Q: What does optB86b-vdW on r2SCAN geometries give for W on Al's site in Ru2Al3 (I4/mmm) (the lowest of the inequivalent sites) (remark: not checked against measurements)?
A: The solution energy of W relative to bulk W and bulk Al is 0.96 eV.

Task: estimate the RPBE on r2SCAN geometries result for a Re substitutional on Si in tantalum disilicide (TaSi₂) (P6₂22) (remark: not checked against measurements).
Answer: solution energy of Re relative to bulk Re and bulk Si 2.16 eV

Task: estimate the harmonic transition-state theory on r2SCAN+rVV10//rev-vdW-DF2 result for the reaction Zr(C2H5)F3* → Zr(C2H4)F3* + H* on Al-terminated D023-ZrAl3(110) (remark: the same calculation in rev-vdW-DF2 missed its lab check on barriers; the barrier may be too low, as DFT didn't follow the whole path).
Answer: base-10 logarithm of the forward reaction rate constant in s⁻¹ at 200 °C 7.8, base-10 logarithm of the forward reaction rate constant in s⁻¹ at 300 °C 8.7, base-10 logarithm of the forward reaction rate constant in s⁻¹ at 400 °C 9.4 and log10 of the reverse rate constant in s⁻¹ at 300 °C, per site at unit coverages 8.8

Q: What does RPBE give for a single sodium atom on the (0001) face of ruthenium (remark: the same calculation in r2SCAN+rVV10 missed its lab check on barriers)?
A: The ΔE_hop, easy direction is 0.010 eV.

Q: What does r²SCAN give for Si substituting for Al at the IrAl(110)/Ta-terminated WC-type TaN(0001) coincidence interface (most open Al site substituted (one solute per 1.14 nm²), 9:16 commensurate cells, misorientation 5.9°, TaN strains -0.4% and -4.2%) (remark: not checked against measurements; an idealized interface, with no sites tried inside the TaN)?
A: The impurity segregation energy with respect to a substitutional lattice site in bulk IrAl (negative if bound) is -0.86 eV.

Q: What does PBEsol give for vanadium aluminum carbide (V₂AlC) (P6₃/mmc) (Mn+1AXn (MAX) phase, pulled along [0001], remaining stress components fully relaxed) (remark: not checked against measurements)?
A: The engineering strain corresponding to the ideal tensile strength is 20 %.

Task: estimate the r2SCAN+rVV10//rev-vdW-DF2 result for dissociation of adsorbed Al(N(CH₃)₂)2(Cp) into Al(N(CH₃)₂)2 and Cp, both adsorbed, on Al-terminated NiAl(100) (remark: this method puts whole depositions too far uphill; an adsorbate's ring lies on the surface, and has nearly left its metal).
Answer: ΔrE for separately adsorbed species -0.40 eV

Q: What does r2SCAN molecular dynamics give for one impact of a neutral 25 eV Ar atom on chlorine-terminated silicon (111) surface with one Cl on each topmost atom (incident at 0° to the surface normal, trajectory 1.72 Å from Cl (height 2.1 Å above the top) and 1.72 Å from a top-level Si, 0 K slab, depth zero at the host's highest atom and increasing inward) (remark: one trajectory, not a mean)?
A: The projectile's kinetic energy 210.6 fs into the simulation is 2.59 eV.

Q: What does HSE06 on r2SCAN geometries give for CdS:In (wurtzite, P6₃mc) with In replacing 2.78% of the Cd atoms (5.5×10²⁰ cm⁻³) (without spin-orbit coupling, r2SCAN+rVV10 cell size and shape kept as before doping, periodically spaced neutral dopants) (remark: not checked against measurements)?
A: The free-electron density normalized to the dopant density (n/N_dop) is 1 and the theoretical undoped band-gap energy Eg0 is 2.215 eV.

Task: estimate the transition-state theory on RPBE with r2SCAN+rVV10's prefactor result for Co/Ir(111) (single adatom, B step, triangular microfacet) (remark: the same calculation in r2SCAN+rVV10 missed its lab check on barriers).
Answer: step-edge diffusion hop rate per path along the lower side of the step at 25 °C 140000 s⁻¹, step-edge diffusion hop rate per path along the lower side of the step at 100 °C 4e+06 s⁻¹, step-edge diffusion hop rate per path along the lower side of the step at 250 °C 1.8e+08 s⁻¹ and step-edge diffusion hop rate per path along the lower side of the step at 400 °C 1.5e+09 s⁻¹

Task: estimate the r2SCAN+rVV10 result for the reaction HCl(g) → Cl(surface) + 1/2 H2(g) on bare InP(110) following chlorine adsorption, 1.4 × 10¹⁴ cm⁻² Cl added (1.47 nm² surface cell) (remark: this method missed its lab check on metals; a rebuilt layer, which a real surface needn't reach).
Answer: coverage-averaged reaction energy, 0 → this coverage -0.83 eV

Task: estimate the RPBE result for Ti/Al(111) (single adatom, 3% biaxial compression) (remark: the same calculation in r2SCAN+rVV10 missed its lab check on metal adatoms; functionals disagree on its spin).
Answer: adatom binding energy relative to the free atom (negative = bound) -2.982 eV

Q: What does DD-PBE0 on HSE06 geometries give for Hf on Si's site next to interstitial Cu in α-quartz SiO2 (P3221) (charge +2, spin 1/2, about C1 symmetry, nucleus: O with 2 Si at 1.68 Å and 1 Cu at 1.92 Å, 1.92 Å from the atom with the most spin)?
A: The ¹⁷O isotropic hyperfine coupling constant is -29.8 MHz, the ¹⁷O anisotropic hfi parameter (A∥ − a)/2 is -7.27 MHz, the electric quadrupole interaction constant eQV_zz/h of O-17 is 5.17 MHz and the spin-up minus spin-down electron count in the atom's Voronoi cell is 0.034 electrons.

Q: What does LAK on r2SCAN geometries give for MgZnO₂(Pmc21):Mo_Zn 6.25%, 1.3×10²¹ cm⁻³ (ordered alloy, periodic array of neutral dopants, at the undoped r2SCAN lattice, site symmetry 1, no spin-orbit coupling) (remark: not checked against measurements; another form is close in energy, and other methods may prefer it; its carriers are neither clearly free nor bound)?
A: The theoretical second-lowest majority-spin impurity band in the forbidden gap, mean energy relative to the valence band edge is 2.66 eV, the theoretical minimum energy of the second-lowest majority-spin defect band within the gap, measured from the valence-band edge is 2.43 eV, the theoretical E_top of the second-lowest majority-spin gap impurity band, referenced to EV is 2.70 eV, the occupancy of the second-lowest majority-spin band of impurity states in the forbidden gap is 100 %, the Mo-projected weight of the second-lowest majority-spin impurity band within the bandgap is 56 % and the site-projected weight on the neighbors of Mo (second in-gap impurity band from the bottom, majority spin) is 20 %.

Task: estimate the r²SCAN result for Zr on Sc's site next to interstitial H in cubic Sc2O3 (Ia-3) (charge 0, C1 symmetry, atom: the defect's H, with 1 Zr, 3 Sc and 6 O as neighbours).
Answer: largest principal self-force constant with all other atoms frozen 7.23 eV/Å², on-site IFC (intermediate axis, other atoms fixed) 5.89 eV/Å², minimum principal value of the onsite force-constant tensor Φii (all other atoms clamped) 2.56 eV/Å² and harmonic ZPE(H) − ZPE(D) 62 meV

Q: What does HSE06 (partly with r2SCAN force constants) + T-matrix give for an As substitutional on O in monoclinic zirconium dioxide (O_3c site, defect charge +5, As relaxed to an interstitial-like position next to the vacated site) (remark: not checked against measurements; the defect's scattering is probably a little low; a charged defect's resonance can depend on the cell's size; the host's anharmonic force constants fit less well than usual)?
A: The f_res,min from the phonon scattering phase shifts, sharp or broad resonance is 2.0 THz.

Q: What does r²SCAN give for an In atom (bonded to 5 O and 1 H; to 6 O without the defect; 1.80 Å from the defect) at interstitial H (charge -1; as H on metal; nearest metals Zn at 1.7 Å, In at 1.8 Å, Ga at 2.8 Å, In at 3.3 Å and In at 3.4 Å) in amorphous multicomponent oxide with In, Ga and Zn cations in a mole ratio of 4:1:1 (remark: not checked against measurements; a learned potential made the glass; usually not the lowest form at this charge; without the cell's charged background, about 0.2 eV higher per unit of positive charge; with the core hole its sign may differ)?
A: The initial-state indium 1s core-electron binding energy minus its mean value in the film without defects is 0.06 eV and the In 1s BE shift (initial state only, same atom, defective minus pristine) is 0.24 eV.

Task: estimate the r2SCAN+rVV10 result for an isolated S adatom on the bare GaN(101̄0) surface.
Answer: closest N separation at the energetically most favourable adsorption site 1.82 angstrom, elevation above the unadsorbed surface's outermost atom at the energetically lowest site 1.47 angstrom, atoms-in-molecules (AIM) charge at the lowest-energy site -0.21 e and adatom spin moment magnitude (Hirshfeld) at the preferred adsorption site 0.00 μ_B

Task: estimate the r²SCAN result for W at the Ir(111)/3C-SiC(111) coincidence interface with Si-terminated SiC (0.77 nm² of interface per solute atom, surface cell ratio 4:3, relative rotation 30°, residual SiC strain 1.9% / 1.9%) (remark: not checked against measurements; an idealized interface, with no sites tried inside the SiC; the conductor would break within itself first; includes a transfer of charge that parted faces wouldn't have).
Answer: surface segregation energy E_seg^surf relative to substitution in bulk Ir, solute on the SiC fracture surface (negative if bound) 3.72 eV

Task: estimate the r²SCAN result for a Ga atom (with a share of the trapped electrons; neighbours O at 1.90, 1.91 and 1.92 Å; H at 2.17 Å; nearest metal Ga at 2.38 Å; 1.44 Å from the defect) at an O vacancy holding one H (charge -1; as H on metal; the missing O was bonded to 1 In and 2 Ga; nearest metals Ga at 1.4 Å, Ga at 1.6 Å, In at 2.4 Å, Ga at 2.8 Å and Ga at 3.4 Å) in a-InGaO (In:Ga = 1:5) (remark: not checked against measurements; a learned potential made the glass; metals trap two of the electrons, and in HSE06 such forms are almost never as stable as charge +1; without the cell's charged background, about 0.2 eV higher per unit of positive charge; with the core hole its sign may differ).
Answer: initial-state gallium 1s core-electron binding energy minus its mean value in the film without defects -0.08 eV and Ga 1s BE shift (initial state only, same atom, defective minus pristine) -0.01 eV

Task: estimate the r2SCAN on r2SCAN+rVV10 geometries result for an F atom (in F5W; bonded to W; accepting an H bond from O; one of 4 alike) of the adsorbed product of the step O-H* + WF6 → O-WF5* + HF on Ge(100)-(2×1) with every dimer capped by one OH and one H, the OH groups aligned on one side of the row (adsorbed at an areal density of 0.78/nm²) (remark: the product may have lower forms).
Answer: Bader effective charge of fluorine in the ground state -0.64 e and peak-to-peak variation of the initial-state fluorine 1s shift among like atoms 0.37 eV

Task: estimate the rev-vdW-DF2 result for an ordered monolayer of the alcohol C10H5F17O (R-OH → RO* + ½ H2, R = 1H,1H,2H,2H-perfluorodecyl) on clean Mo(110) (grafting density 2.86 molecules/nm², 1 per simulation cell) (remark: this kind of calculation missed its lab check).
Answer: height of the monolayer's topmost atom above that of the uncoated surface, excluding hydrogen atoms 11.8 angstrom

Task: estimate the HSE06 result for Mg on Ga's site next to interstitial H in zinc-blende GaAs (F-43m) (in its lowest form at each charge) (remark: the pair may not be bound).
Answer: relaxation volume for q = -2, EF at the VBM 10.5 Å3, relaxation volume in charge state -2 with the Fermi level at the conduction band minimum -27.3 Å3, lower bound over defect orientations of the formation energy change per unit tensile biaxial strain in the (001) plane, charge -2, Fermi level at VBM -60 meV/%, (dE_f/dε_∥)_max over orientations, (001) biaxial strain, tension positive, q = -2, EF = E_VBM -43 meV/%, strain sensitivity of the defect formation energy under [110] uniaxial tensile stress, signed minimum over orientations (q = -2, Fermi level at VBM) -39 meV/% and max ∂E_form/∂ε for [110] uniaxial stress, tension positive, maximum taken over orientations, charge state q = -2, εF = VBM -4 meV/%

Q: What does r²SCAN give for Ga substituting for Si near the Si₃N₄/GaN interfaces on both polar faces (4.0 Å into the amorphous Si3N4 from interface 1, the Ga face, (0001), of GaN against Si3N4, at a site bonded to 4 N, Fermi level at the VBM of GaN, against α-Ga and Si) (remark: one site in one model; not checked against measurements)?
A: The ΔHf (q = 0) is 5.11 eV and the ΔHf (q = -1) is 4.37 eV.

Task: estimate the PBE0-D3(BJ)//ωB97X-D3(BJ) result for the gas-phase dissociative ionization e⁻ + YH(NMe2)2 → YH(NMe2) + NMe2⁺ (rearranged) + 2 e⁻ (remark: not checked against measurements).
Answer: reaction threshold energy from thermochemistry at 0 K 9.45 eV

Task: estimate the r2SCAN+rVV10//rev-vdW-DF2 result for Si₃H₈(a) → SiH₃SiHSiH₃(a) + H(a) on Si-terminated t-WSi₂(112) predosed to a coverage of 8.0 Cl atoms/nm² (surface cell area 1.24 nm²) (remark: the same calculation in rev-vdW-DF2 missed its lab check on clean surfaces' barriers; the layer has a lower arrangement that the search missed; the surface itself rearranges; counts from the reactant's rearranged layer; the top may be too high, as its layer is in a higher form than the reactant's; may include a further rebuilding of the surface).
Answer: apparent activation energy relative to the gas-phase reactant 1.20 eV and transition-state energy relative to that on the clean surface, both referenced to the gas phase 1.40 eV

Q: What does transition-state theory on RPBE//r2SCAN+rVV10 give for the reaction SiH3* + H* → SiH2* + H2(g) (elimination from an adsorbed fragment; the group's H leaves with the other site's H) at an atom of a step's edge and a top atom bonded to it (C-SiH3 and Si-H) on otherwise H-terminated 4H-SiC(0001) with bilayer steps (2.62 nm² surface cell) (remark: not checked against measurements)?
A: The log10 of the rate constant in s⁻¹ from the start of the path at 1100 °C is 3.0, the log10 of the rate constant in s⁻¹ from the start of the path at 1350 °C is 4.7 and the log10 of the rate constant in s⁻¹ from the start of the path at 1600 °C is 5.9.

Q: What does r2SCAN ΔSCF give for the complex formed by a vacant Ga site and H in an interstitial position in zinc blende gallium antimonide (F4̄3m) (charge -2, atom: Sb with 1 H at 1.70 Å and 3 Ga at 2.65 to 2.66 Å, 1.7 Å from the defect) (remark: such values missed their lab check, which had only other elements; one k-point can split like atoms by about 0.3 eV)?
A: The Sb 3d core-electron binding energy shift (ΔCEBE) relative to the pristine lattice is -0.03 eV, the Sb 3d initial-state CLS vs. defect-free bulk is -0.17 eV and the screening contribution to the Sb 3d binding-energy shift with respect to the pristine crystal is 0.14 eV.

Q: What does r²SCAN give for an In atom (with a share of the trapped electrons; neighbours O at 2.06, 2.16 and 2.19 Å; nearest metal Ga at 2.66 Å; 1.88 Å from the defect) at an O vacancy holding one H (charge -1; as H on metal; the missing O was bonded to 1 In, 1 Ga and 1 Zn; nearest metals Ga at 1.5 Å, In at 1.9 Å, Zn at 2.4 Å, Ga at 3.4 Å and Ga at 3.6 Å) in amorphous In-Ga-Zn oxide (In:Ga:Zn = 2:1:1) (remark: not checked against measurements; a learned potential made the glass; it may ionize in a larger cell; metals trap two of the electrons, and in HSE06 such forms are almost never as stable as charge +1; without the cell's charged background, about 0.2 eV higher per unit of positive charge; with the core hole its sign may differ)?
A: The initial-state indium 1s core-electron binding energy minus its mean value in the film without defects is -0.07 eV and the In 1s BE shift (initial state only, same atom, defective minus pristine) is 0.15 eV.

Q: What does HSE06 on r2SCAN geometries give for a Ga atom (bonded to 4 O; 3.61 Å from the defect) at an O vacancy holding two H (charge +2; as one H on metal and a hydroxyl; the missing O was bonded to 1 In, 1 Ga and 1 Zn; nearest metals Zn at 1.9 Å, Ga at 2.1 Å, In at 2.9 Å, Ga at 3.3 Å and Ga at 3.3 Å) in amorphous multicomponent oxide with In, Ga and Zn cations in a mole ratio of 1:2:1 (remark: such values missed their lab check; a learned potential made the glass; the sign means little, as η is near 1)?
A: The ⁷¹Ga NMR quadrupolar coupling parameter C_Q is 7.9 MHz.

Q: What does PBEsol give for diffusion of interstitial Ag in cubic yttria (path: the lowest for long-range travel, charge +1) (remark: a rival form or path lies close; not checked against measurements)?
A: The lowest principal component of the activation elastic dipole tensor, transition state minus the orientation average of the ground state (positive if the crystal expands) is -7.0 eV, the second-largest eigenvalue of the migration dipole tensor P_sad − ⟨Pgs⟩, ground state averaged over its orientations, positive sign for dilation is 3.9 eV and the maximum eigenvalue of the elastic dipole difference P_saddle − ⟨Pgs⟩, with ⟨ ⟩ the average over orientations (positive = expansive) is 6.3 eV.

Task: estimate the ωB97X-D3(BJ) result for the gas-phase proton-transfer reaction Hf(CH₃O)₃F + HF → Hf(CH₃O)₂F₂ + CH₃OH.
Answer: entropy of reaction at 298 K and 1 bar 16.9 J/(mol K) and reaction zero-point energy change ΔE_ZPE 7.3 kJ/mol